At the PBEsol level, the lead cadmium tin sulfide PbCdSnS3 (#156) (+1.5% biaxial strain in the (0001) plane) shows a total energy per atom referenced to zero strain of 2.959 meV/atom and an average in-plane stress (tensile positive) of 1.361 GPa.

At the r2SCAN level, the sodium lithium sulfide Na7LiS4 (#6) shows a calculated Eg of 3.08 eV.

According to LDA, the Y-Pt-Cu compound Y2PtCu (#38) has an average volume per atom of 20.5 Å³/atom.

According to HSE12s, the La-Co-Rh-Ni compound La2CoRh2Ni (#12) (remark: doubtful: it relaxed to a cell whose proportions differ from the given one's by over 8%) has a calculated Eg of 0.00 eV.

At the OFR2 level, Sc2HfCdC (P4/mmm) shows a density of states within about 0.2 eV of the Fermi energy of 0.535 states/eV per atom.

According to PET-OMat-S (machine-learned potential), the Mg-Zr-Al compound Mg2Zr2Al (#139) (remark: without LO-TO splitting) has a maximum zone-center phonon frequency (no LO-TO splitting) of 306 cm-1.

According to PBEsol, Mg2GeO4 (magnesium orthogermanate) (#164) has an extraordinary minus ordinary refractive index of 0.068.

At the r2SCAN level, β-calcium nitride (remark: without LO-TO splitting) shows a maximum zone-center phonon frequency (no LO-TO splitting) of 442 cm-1.